Computed values

Compound & Symmetry & Case & Theory & Remark & Result \\
\hline
(101) surface of α-cristobalite SiO$_{2}$ with 4.9 Q³ silanols/nm² & - & band of the skeletal bend at CH bonded to two C and Hf (the lower in wavenumber of 2 such; 4 modes per cell) at the reacting site after the step O-H* + HfCp2Me2 → O-Hf(C5H5)2Me* + CH4, 1.6 nm² cell & r²SCAN+rVV10 & such values missed their lab check in r2SCAN+rVV10; the product may have lower forms & harmonic wavenumber (intensity-weighted mean) 628 cm-1; harmonic wavenumber with D in place of H 554 cm-1 \\
amorphous In-Ga-Zn oxide (In:Ga:Zn = 4:2:3) & - & O atom (bonded to 1 In and 2 Zn; to 2 In and 2 Zn without the defect; 2.80 Å from the defect) at an O vacancy with one H 2.7 Å away (charge -1; as H on metal; the missing O was bonded to 1 In, 1 Ga and 1 Zn; the metals nearest to the vacant site are Zn at 1.8 Å, In at 1.8 Å, In at 2.8 Å, In at 2.9 Å and Ga at 3.1 Å) & DFT-r2SCAN & not checked against measurements; a learned potential made the glass; metals trap two of the electrons, and in HSE06 such forms are almost never as stable as charge +1; without the cell's charged background, about 0.2 eV higher per unit of positive charge; with the core hole its sign may differ & initial-state O 1s binding-energy shift (relative to its element's mean in the defect-free film) -0.37 eV; initial-state O 1s binding-energy shift (relative to the same atom without the defect) -0.09 eV \\
amorphous Al2O3 between Mo(110) electrodes with 6.2 more O per nm² & - & O atom (bonded to 1 Al at 1.77 Å and 3 Mo at 2.08 to 2.22 Å; 3.2 Å from the defect's centre; 1.3 Å outside the electrode's outer plane) at C on O's site (0.9 Å outside the electrode's outer plane) in a stack & r²SCAN ΔSCF & atoms' shifts narrowly missed their lab check; one small model of the interface; the stack has a lower, rebuilt form; includes a wider rearrangement of the stack; atoms move off their sites; the oxide's binding energies are probably too high & core-level O 1s binding energy (from the Fermi level, calibrated to one measured line) 531.18 eV \\
4H-carborundum & P6$_{3}$mc, hexagonal & nearest-neighbor H$_\text{i}$–V$_\text{Si}$ pair, on the hexagonal site of Si, net spin 2 μB at charge -1 and 1 μB at charge -2, in a metastable form at charge -2 & DFT-r2SCAN & the spin is unsure; from an extrapolated curve; such barriers missed their lab check, and real ones can be far lower & classical capture barrier from the configuration-coordinate curves (electron capture at charge -1) 0.16 eV \\
copper & Fm-3m, cubic & solute element Pb at the (111)-oriented free surface, unreconstructed, with the B step (close-packed, with a triangular microfacet), on the vicinal (332) surface with terraces 11.7 Å wide, one Pb per 7.6 Å of step, with Pb as an adatom on the terrace, in an hcp hollow & DFT-PBEsol & converged only to about 0.04 eV & change in the work function from the clean surface's -0.34 eV \\
nickel disilicide & Fm-3m, cubic & Sc$_\text{Ni}$, rich limits set by the pure elements or spontaneous vacancies, ignoring other compounds & PBEsol on r²SCAN geometries & not checked against measurements & solution energy (Ni-rich, Sc from bulk Sc) 3.25 eV; solution energy (Si-rich, Sc from bulk Sc) 1.89 eV \\
amorphous HfO$_{2}$ film on amorphous Al$_{2}$O$_{3}$ & - & Hf atom (bonded to 1 H at 1.91 Å and 6 O at 2.04 to 2.19 Å; bonded to the added H; 3.3 Å into the amorphous HfO2 from the interface) at interstitial H (charge -1; 3.5 Å into the amorphous HfO2 from the interface) in a stack & DFT-HSE06 & one small model of the interface; includes a wider rearrangement of the stack & intrinsic-atomic-orbital (IAO) charge of Hf (ground state) 1.41 e \\
hydroxylated hexagonal La$_{2}$O$_{3}$(0001) (10.0 OH nm⁻²) & - & reaction O-H* + O-La(OH)2* → (O)2La(OH)* + H2O (condensation; following O-H* + LaCp3 → O-La(C5H5)2* + CpH and then O-La(C5H5)2* + H2O → O-La(C5H5)(OH)* + CpH and then O-La(C5H5)(OH)* + H2O → O-La(OH)2* + CpH; the grafted La is bonded to one O and two OH of the surface), 1.20 nm² cell & rev-vdW-DF2//r²SCAN+rVV10 & not checked against measurements & activation barrier 0.52 eV; reverse barrier (from the adsorbed products) 0.00 eV; overall barrier (largest rise from any state to a later one, desorption included) 1.40 eV \\
an extra Ga atom in amorphous SiO2 with one OH group to six Si & - & charge +2, Fermi level at mid-gap, mean over cells' lowest sites & DFT-r2SCAN & not checked against measurements; the glass is a bond-switching model & solution energy (against bulk Ga) 3.40 eV; solution energy (against a free Ga atom) 0.57 eV \\
amorphous In-Ga-Zn-O (In:Ga:Zn = 3:1:1) & - & In atom (neighbours O at 2.09, 2.09, 2.16 and 2.24 Å; H at 2.23 Å; nearest metal Ga at 2.83 Å; 2.1 Å from the defect) at an O vacancy with one H 3.0 Å away (charge 0; as H on metal; the missing O was bonded to 2 In, 1 Ga and 1 Zn; the metals nearest to the vacant site are In at 2.0 Å, In at 2.1 Å, In at 2.5 Å, Zn at 2.6 Å and Ga at 3.2 Å) & HSE06 on r²SCAN geometries & not checked against measurements; a learned potential made the glass; this method's Ga and In couplings were 30 to 70% too small in two measured radicals; the isotropic part lacks core polarization; this form is never the stable one in HSE06 & isotropic ¹¹⁵In hyperfine coupling 1404 MHz; principal ¹¹⁵In hyperfine value (smallest in size) 1356 MHz; principal ¹¹⁵In hyperfine value (middle in size) 1358 MHz; principal ¹¹⁵In hyperfine value (largest in size) 1497 MHz \\
F_O in amorphous Ga-Zn oxide (Ga:Zn = 2:1) & - & at an O site originally bonded to Ga at 1.82 Å, Ga at 1.95 Å, Zn at 1.98 Å & HISS & a learned potential made the glass; not checked against measurements; one site in one model & Fermi level, counted upwards from the conduction band minimum, at which the ion takes two electrons and parts into a neutral O vacancy and a distant ion (charge +1) -0.08 eV \\
hydroxylated monoclinic HfO2(001), with 7.6 bridging OH per nm² & - & adsorbed product of the step O-H* + Si2Cl6 → O-Si(SiCl3)Cl2* + HCl (SiCl3 = trichlorosilyl), coverage 0.95 per nm² & r²SCAN on r²SCAN+rVV10 geometries & the product may have lower forms & shift of the vacuum level by the adsorbate (relative to the adsorbate-free surface) 0.79 eV \\
amorphous GaZnO_x (Ga/Zn = 1/2) & - & O atom (bonded to 4 Zn; 2.93 Å from the defect) at interstitial H (charge -1; as H on metal; nearest metals Zn at 1.6 Å, Zn at 1.6 Å, Ga at 3.0 Å, Zn at 3.5 Å and Zn at 3.6 Å) & DFT-r2SCAN & such values missed their lab check; a learned potential made the glass; usually not the lowest form at this charge; includes a lasting rearrangement of the glass & quadrupole coupling C_Q of ¹⁷O -1.51 MHz; field-gradient asymmetry η 0.35 \\
HCOOH on the cymene-covered Ru(0001) surface (0.6 cymene nm⁻²) & - & 1.59 nm² cell, cymene: p-cymene & rev-vdW-DF2 & - & shortest bond from adsorbate O to surface Ru 2.18 Å; longest O-C bond length within the adsorbate 1.31 Å; C-H bond length within the adsorbate 1.10 Å; O-H bond length within the adsorbate 1.03 Å \\
amorphous In-Ga oxide (In:Ga = 1:2) & - & O atom (bonded to 2 In and 2 Ga; 3.54 Å from the defect) at an O vacancy with one H 2.7 Å away (charge -1; as H on metal; the missing O was bonded to 1 In and 2 Ga; the metals nearest to the vacant site are Ga at 0.8 Å, In at 2.3 Å, Ga at 2.8 Å, Ga at 3.2 Å and Ga at 3.5 Å) & DFT-r2SCAN & such values missed their lab check; a learned potential made the glass; metals trap two of the electrons, and in HSE06 such forms are almost never as stable as charge +1 & quadrupole coupling C_Q of ¹⁷O -2.29 MHz; field-gradient asymmetry η 0.86 \\
adsorbed CH$_{2}$CCH on Ir(100) & - & - & rev-vdW-DF2 & this method missed its lab check & formation energy (against CH4(g) and H2(g)) 1.62 eV \\
Ti on Si's site with added H near the interface of nitrided SiO2 on the polar faces of 4H-SiC & - & 3.1 Å into the 4H-SiC from interface 1, the Si face, (0001), of 4H-SiC against nitrided SiO2 & DFT-HSE06 & one site in one model; its depth differs with its charge; not checked against measurements & binding energy (positive if bound) relative to a free H atom (charge 0 before and after) 1.71 eV; binding energy (positive if bound) relative to a free H atom (charge -1 before and after) 3.13 eV; binding energy (positive if bound) relative to a free H atom (Fermi level at the VBM of 4H-SiC) 3.32 eV; binding energy (positive if bound) relative to a free H atom (Fermi level at mid-gap of 4H-SiC) 1.98 eV; binding energy (positive if bound) relative to a free H atom (Fermi level at the CBM of 4H-SiC) 3.24 eV \\
protolytic elimination of CH$_{4}$ from Ga(CH$_{3}$)$_{2}$(NH$_{2}$) + NH$_{3}$ to form Ga(CH$_{3}$)(NH$_{2}$)$_{2}$ in the gas phase & - & - & transition-state theory with Eckart tunneling on r²SCAN-D4//ωB97X-D3(BJ) & the same calculation in ωB97M-V missed its lab check on rates & log10 of the rate constant in cm³ molecule⁻¹ s⁻¹ (100 °C, high-pressure limit) -23.3; log10 of the rate constant in cm³ molecule⁻¹ s⁻¹ (200 °C, high-pressure limit) -21.3; log10 of the rate constant in cm³ molecule⁻¹ s⁻¹ (300 °C, high-pressure limit) -19.8; log10 of the rate constant in cm³ molecule⁻¹ s⁻¹ (400 °C, high-pressure limit) -18.7 \\
a single Cu adatom at an A step (with a square microfacet) of Re(0001) & - & - & transition-state theory on PBEsol with r²SCAN+rVV10's prefactor & the same calculation in r2SCAN+rVV10 missed its lab check on barriers; the prefactor is assumed, and may be tenfold off & rate per path of descending the step by exchange (25 °C) 0.0087 s⁻¹; rate per path of descending the step by exchange (100 °C) 6.9 s⁻¹; rate per path of descending the step by exchange (250 °C) 14000 s⁻¹; rate per path of descending the step by exchange (400 °C) 940000 s⁻¹ \\
hafnon (hafnium orthosilicate) & - & Fe$_\text{Hf}$, charge 0, spin 3, about C1 symmetry, nucleus: O with 1 Si at 1.64 Å, 1 Fe at 2.11 Å and 1 Hf at 2.24 Å, 2.11 Å from the atom with the most spin & r²SCAN on HSE06 geometries & the ground state is unsure; in a test radical the isotropic part was over 25% off the all-electron value & isotropic ¹⁷O hyperfine coupling a -12.6 MHz; axial ¹⁷O hyperfine coupling b (A∥ = a + 2b) -1.42 MHz \\
amorphous In-Ga-Zn-O (In:Ga:Zn = 4:1:1) & - & O atom (neighbours In at 2.04 Å (which has 6 O), In at 2.07 Å (5 O), In at 2.18 Å (6 O)), defect-free, quenched sample 6, 1 eV broadening, energy scale calibrated to ZnO's measured peak & r²SCAN with a full core hole & such values missed their lab check; a learned potential made the glass & onset of the O K-edge absorption (where the cross-section reaches 0.25 Mb) 531.27 eV; centroid of the O K-edge absorption (over 528 to 548 eV) 537.82 eV; peak energy of the O K-edge absorption (1st of 2 peaks) 533.2 eV; peak energy of the O K-edge absorption (2nd of 2 peaks) 539.7 eV \\
elemental silicon & Fd-3m, cubic & O substituting for Si at an undissociated 60° dislocation, Burgers vector 1/2⟨110⟩, line along ⟨110⟩, glide plane (111), core structure: glide set, with a 5/7 ring and its core atoms paired along the line, one defect per 15.4 Å of line & DFT-r2SCAN & - & distance from O to its nearest atom (in the bulk, charge 0) 1.69 Å; Löwdin charge of O (in the bulk, charge 0) -0.78 e; relaxation volume (in the bulk, charge 0) -13.0 Å³ \\
gaseous SiF2(OiPr) & - & name: difluoro(isopropoxo)silicon & G0W0@ωB97X-D3(BJ)//ωB97X-D3(BJ) & not checked against measurements & binding energy of occupied level 19 (counted from the highest, with levels of like energy grouped) 20.4 eV; binding energy of occupied level 20 (counted from the highest, with levels of like energy grouped) 20.4 eV; binding energy of occupied level 21 (counted from the highest, with levels of like energy grouped) 23.0 eV; binding energy of occupied level 22 (counted from the highest, with levels of like energy grouped) 25.3 eV; binding energy of occupied level 23 (counted from the highest, with levels of like energy grouped) 31.7 eV; binding energy of occupied level 24 (counted from the highest, with levels of like energy grouped) 37.3 eV \\
H$_{2}$O$_{2}$ adsorbate on the clean (110) face of rutile-structured SnO$_{2}$ & - & coverage 0.78 per nm², intact & r²SCAN+rVV10 & depends on the slab's thickness; at best metastable, as a reacted form is lower in r2SCAN+rVV10 & adsorption energy (negative if bound) -1.66 eV \\
α-aluminium oxide & R-3c, rhombohedral & nearest-neighbor Si$_\text{Al}$–Si$_\text{Al}$ pair, charge +1, spin 1/2, about C1 symmetry & DD-PBE0 on HSE06 geometries & this charge is never the stable one & net spin on all the Al atoms 0.03 electrons; net spin on all the O atoms 0.44 electrons; net spin on all the Si atoms 0.53 electrons \\
sixth intermediate in the aqueous cleavage of the Si-N bond of Si(OSiH3)(NH2)2-NHSiH3 (a cluster model of silicon oxynitride) by H3PO4 with H3O⁺ & - & 3 further explicit waters, etchant at 1 mol/L, its parts already together, associative path; at this point: adduct & ωB97M-V/SMD//B3LYP-D4 & - & Si-N Wiberg bond order (bond to the leaving group) 0.46; intrinsic atomic orbital charge on the central Si 1.76 e; intrinsic atomic orbital charge on the leaving N -0.93 e \\
loss of one H atom from adsorbed AlH$_{3}$ to the surface, forming AlH$_{2}$* and H*, on Al-terminated Ni$_{2}$Al$_{3}$(10-11) & - & - & RPBE//rev-vdW-DF2 & this method puts whole depositions too far uphill & reaction energy (each species adsorbed separately) -0.02 eV \\
amorphous In-Ga-Zn oxide (In:Ga:Zn = 1:3:2) & - & O atom (bonded to 1 Ga and 3 Zn; 3.48 Å from the defect) at an O vacancy holding one H (charge +1; as H on metal; the missing O was bonded to 2 Ga and 1 Zn; nearest metals Ga at 1.8 Å, Zn at 2.0 Å, Ga at 2.8 Å, Zn at 3.3 Å and Ga at 3.5 Å) & DFT-r2SCAN & such values missed their lab check; a learned potential made the glass; includes a lasting rearrangement of the glass & quadrupole coupling C_Q of ¹⁷O 4.34 MHz; field-gradient asymmetry η 0.41 \\
CH$_{3}$OH* → CH$_{2}$OH* + H* on ethylbenzene-precovered Mo(321) (1.2 molecules/nm²) & - & 1.67 nm² cell, PhEt: ethylbenzene & r²SCAN+rVV10//rev-vdW-DF2 & the same calculation in rev-vdW-DF2 missed its lab check on clean surfaces' barriers & activation barrier from the adsorbed reactant 0.65 eV; reverse activation barrier from the separately adsorbed products 1.49 eV \\
amorphous In-Ga-Zn-O (In:Ga:Zn = 2:3:1) & - & Ga atom (bonded to 5 O; to 4 O without the defect; 3.73 Å from the defect) at an O vacancy with one H 2.9 Å away (charge -1; as H on metal; the missing O was bonded to 2 In and 2 Ga; the metals nearest to the vacant site are Zn at 0.9 Å, In at 2.2 Å, In at 2.4 Å, Ga at 2.6 Å and Zn at 3.4 Å) & DFT-r2SCAN & not checked against measurements; a learned potential made the glass; metals trap two of the electrons, and in HSE06 such forms are almost never as stable as charge +1; without the cell's charged background, about 0.2 eV higher per unit of positive charge; with the core hole its sign may differ & initial-state Ga 1s binding-energy shift (relative to its element's mean in the defect-free film) 0.04 eV; initial-state Ga 1s binding-energy shift (relative to the same atom without the defect) 0.24 eV \\
gallium(III) nitride & - & Pd$_\text{Ga}$, charge -1, spin 1, about Cs symmetry, nucleus: Ga with 4 N at 1.91 to 1.97 Å, 3.2 Å from the atom with the most spin, mean of 2 alike & PBEsol on HSE06 geometries & - & quadrupole coupling eQVzz/h of ⁶⁹Ga -11.4 MHz; net spin on the atom (in its Voronoi cell) 0.004 electrons \\
the gas-phase dissociation MoF5(hmds) → MoF5 + hmds & - & hmds: bis(trimethylsilyl)amido & B2GP-PLYP-D3(BJ)//ωB97X-D3(BJ) & not checked against measurements & bond dissociation energy at 0 K 2.89 eV \\